r²SCAN+SOC run on cubic WMo3 (Fm-3m), (110) slab, 8.9-Å-thick slab (remark: doubtful: it includes the strain energy of another functional's geometry) finished: surface energy = 3.2 J/m²
DFT-PBEsol run on tetragonal CdSn3Te4 (P4/mmm), (110) slab, 9.3-Å-thick slab finished: surface energy = 0.3 J/m²
DFT-r2SCAN run on monoclinic Y2PtGa2 (C2/m), (010) slab, 8.5-Å-thick slab (remark: doubtful: the cells may differ in a second way, such as a distortion that only some of them made, so their differences needn't come from the stated change) finished: surface energy = 1.5 J/m²
DFT-PBEsol run on tetragonal ZrNi2Al5 (I4/mmm), (100) slab, 4.0-Å-thick slab finished: surface energy = 2.0 J/m²